RPBE predicts that AgCl2Li(110) surface (No. 123) (5.3-Å-thick slab) (remark: doubtful: it includes the strain energy of another functional's geometry) has a surface energy γ of -0.09 J/m². PET-MAD-S 1.6 (machine-learned potential) predicts that ISbTe2(001) surface (No. 51) (11.3-Å-thick slab) has a surface energy γ of 0.18 J/m². DFT-PBEsol gives AlRu2Ti(110) surface (No. 123) (10.7-Å-thick slab) a surface energy γ of 2.66 J/m². DFT-PBE predicts that the (11-20) surface of HgZnS2 (R3m) (4.0 Å film) has a surface energy γ of 0.28 J/m². PET-OMat-S (machine-learned potential) gives AuCd-type IrMo(110) surface (7.1-Å-thick slab) a surface energy γ of 2.93 J/m². MACE-MPA-0 (machine-learned potential) gives rock salt SrTe(110) surface (No. 225) (11.9-Å-thick slab) a surface energy γ of 0.60 J/m². DFT-PBEsol predicts that monoclinic NaNiO2(100) surface (10.1-Å-thick slab) has a surface energy γ of 0.99 J/m². DFT-PBE predicts that Si4TiV(001) surface (No. 13) (8.1-Å-thick slab) has a surface energy γ of 2.27 J/m². WC predicts that the (010) surface of In3PAsSb (Cm) (8.7 Å film) (remark: doubtful: it includes the strain energy of another functional's geometry) has a surface energy γ of 0.53 J/m². MACE-MPA-0 (machine-learned potential) gives ordered Zr0.5Hf0.5O2(100) surface (No. 119) (4.0-Å-thick slab) a surface energy γ of 0.79 J/m². DFT (r2SCAN) gives the (001) surface of WMo (P21/m) (10.3 Å film) (remark: doubtful: it includes the strain energy of another functional's geometry) a surface energy γ of 3.60 J/m². RPBE gives Mn(111) surface (No. 225) (6.1-Å-thick slab) (remark: doubtful: it includes the strain energy of another functional's geometry) a surface energy γ of 2.71 J/m². PET-OMat-S (machine-learned potential) gives monoclinic O4WZn(001) surface (10.0-Å-thick slab) a surface energy γ of 1.04 J/m². DFT (LDA) predicts that B2N3Sc(100) surface (No. 12) (15.9-Å-thick slab) (remark: doubtful: it includes the strain energy of another functional's geometry) has a surface energy γ of 0.53 J/m². DFT-PBE predicts that the (001) surface of Ta2VC3 (Immm) (18.3 Å film) (remark: doubtful: it includes the strain energy of another functional's geometry) has a surface energy γ of 3.38 J/m². DFT-PBE gives D022 Al3Ta(100) surface (5.8-Å-thick slab) a surface energy γ of 1.98 J/m². Tersoff (force field) predicts that the (100) surface of SiC (Pmma) (4.5 Å film) has a surface energy γ of 1.62 J/m². In experiments on SiC (hexagonal, P63mc), the mean surface energy is 3 J/m². r2SCAN+rVV10 gives Pb2Se3Sn(11-20) surface (No. 164) (10.7-Å-thick slab) a surface energy γ of 0.59 J/m². DFT-PBE gives AsFeSb(100) surface (No. 31) (7.6-Å-thick slab) (remark: doubtful) a surface energy γ of 1.13 J/m². DFT-PBEsol predicts that the (10-10) surface of Ga2InN3 (P-3m1) (10.7 Å film) has a surface energy γ of 1.66 J/m². DFT-PBE gives epsilon-NTi2(100) surface (No. 136) (12.4-Å-thick slab) a surface energy γ of 2.79 J/m². LAK predicts that CLi(100) surface (No. 71) (7.3-Å-thick slab) (remark: doubtful: it includes the strain energy of another functional's geometry) has a surface energy γ of 0.58 J/m². PET-OMAD-S (machine-learned potential) gives the (100) surface of MnP-type PdSi (Pnma) (8.4 Å film) a surface energy γ of 1.68 J/m². DFT-PBEsol gives the (001) surface of GaAlS3 (C2/m) (20.6 Å film) (remark: doubtful: it includes the strain energy of another functional's geometry) a surface energy γ of 0.69 J/m². MACE-MPA-0 (machine-learned potential) predicts that AlBiGaSb(11-20) surface (No. 160) (9.0-Å-thick slab) has a surface energy γ of 0.40 J/m². DFT (r2SCAN) predicts that the (010) surface of Ti2CN (Cmmm) (17.0 Å film) has a surface energy γ of 1.57 J/m². DFT-PBEsol predicts that C2NbSi(10-10) surface (No. 186) (13.7-Å-thick slab) (remark: doubtful: it includes the strain energy of another functional's geometry) has a surface energy γ of 1.68 J/m². DFT (LDA) gives the (010) surface of Sn2CdSeTe2 (P21/m) (4.4 Å film) (remark: doubtful: it includes the strain energy of another functional's geometry) a surface energy γ of 0.26 J/m². DFT-PBE predicts that AgAsBiI(11-20) surface (No. 160) (6.2-Å-thick slab) has a surface energy γ of 0.25 J/m². RPBE gives ordered Ba0.5Sr0.5Si2(110) surface (No. 20) (20.0-Å-thick slab) (remark: doubtful: it includes the strain energy of another functional's geometry) a surface energy γ of 0.70 J/m². MACE-MPA-0 (machine-learned potential) gives ordered InAs0.5Sb0.5(11-20) surface (No. 166) (6.2-Å-thick slab) a surface energy γ of 0.39 J/m². DFT-PBE predicts that AlPb(100) surface (No. 12) (5.3-Å-thick slab) (remark: doubtful: it includes the strain energy of another functional's geometry) has a surface energy γ of 0.34 J/m².